Calculated properties

| Formula | Symmetry | System | Method | Remark | Surface energy [J/m2] | lab value |
|---|---|---|---|---|---|---|
| Ni2B | I4/mcm | (101) surface, 6.4 Å film | vdW-DF-cx | doubtful: it includes the strain energy of another functional's geometry | 2.80 | - |
| RuPdSi4 | R-3m | (11-20) surface, 8.1 Å film | PBE | - | 1.13 | - |
| PdNiSi2 | P21/m | (001) surface, 17.5 Å film | PBE | doubtful: it includes the strain energy of another functional's geometry | 1.67 | - |
| CuAl2-type FeSn2 | - | (101) surface, 6.1 Å film | PET-OMat-S (machine-learned potential) | not the ground state | 0.74 | - |
| AuCuSn2 | P-3m1 | (11-20) surface, 4.3 Å film | PET-MAD-S 1.6 (machine-learned potential) | - | 0.76 | - |
| L12 AuCu3 | - | (111) surface, 6.6 Å film | EAM (force field) | - | 1.32 | - |
| β-FeB | Pnma | (001) surface, 4.0 Å film | PBE | - | 2.65 | - |
| Na2LiSn | P6_3/mmc | (10-10) surface, 4.3 Å film | PET-OMat-S (machine-learned potential) | - | 0.45 | - |
| θ-Al2O3 | - | (001) surface, 22.0 Å film | PBEsol+D3 | doubtful: it includes the strain energy of another functional's geometry | 2.23 | Al2O3 (phase not stated): mean surface energy = 0.905 J/m² (polycrystal) |
| CuPt-type In0.5Ga0.5P | - | (11-20) surface, 8.0 Å film | PBEsol | - | 0.69 | - |
| TaWC2 | C2/m | (010) surface, 6.2 Å film | PBE | doubtful: it includes the strain energy of another functional's geometry | 2.84 | - |
| Hf2TiN3 | C2/m | (100) surface, 6.6 Å film | r2SCAN | doubtful: it includes the strain energy of another functional's geometry | 1.76 | - |